Formula	Space group	Functional	Result	measured
SiB3	Cmmm, No. 65	DFT (r2SCAN)	crystal density 2.48 g cm⁻³; atomization energy per atom 5.79 eV atom⁻¹; Fermi-level density of states 0.037 per eV per atom	SiB3 (phase not stated): density = 2.52 g/cm³ (single crystal, specific gravity, crystals described as rhombic)
Ca2Ni3F15	R3	r²SCAN+U	crystal density 3.58 g cm⁻³; energy relative to competing phases 42 meV/atom	-